OH-terminated a-SiO₂, 4.1 OH/nm², etch step (*O)SiF3 + HF(g) + HF(g) → *OH + HF(g) + SiF4(g) (HF breaking the last Si-O back bond, with a second HF as the proton's relay; once the site has reacted with 2 HF), at a site where one Si atom starts bonded to F at 1.57, F at 1.57, F at 1.57, O at 1.59 Å, 1.45 nm² cell by r2SCAN+rVV10 (remark: one patch of a glass that a learned potential made; one site of one small amorphous model; the surface is metastable, as it has a lower form) → zero-point correction to the activation barrier (from the adsorbed state) -0.08 eV, zero-point correction to the transition-state energy (relative to the separated reactants) 0.07 eV, zero-point correction to the co-adsorption energy of both molecules before reaction 0.15 eV, zero-point correction to the reaction energy (from the separated reactants to the separated products) 0.06 eV